C<sub>3</sub>HfTa<sub>2</sub> (space group I4/mmm, #139), (001) face, d<sub>slab</sub> = 20.2 Å by PBEsol → nearest-neighbor distance averaged over all atoms 2.195 angstrom, film thickness measured between the outermost atomic centers 18.05 angstrom, shortest interatomic contact 2.082 angstrom
AgCl<sub>6</sub>Cs<sub>2</sub>In double perovskite (space group Fm-3m, #225) by PBEsol → bulk modulus 33 GPa
SbBr3 (space group C2/m), sheet, 4 layers by PBE+D3(BJ) → nearest-neighbor distance averaged over all atoms 2.825 angstrom, distance between the outermost atomic planes 22.57 angstrom, mean layer spacing 6.420 angstrom
defect chalcopyrite Al<sub>2</sub>CdTe<sub>4</sub> (space group I-4, #82), substitutional Pb on the Al site (site 2 of 2), sublattice concentration 1/10 by HSE06 → computed largest gap near E<sub>F</sub> 1.141 eV, computed energy gap between occupied and unoccupied states 0.489 eV, maximum atom-resolved spin moment 0.124 μB